Calculated properties

| compound | space group | method | r2SCAN electronic dielectric constant |
|---|---|---|---|
| tetragonal Mg23Zn8SnS32 | P-42m | r2SCAN | 4.30 |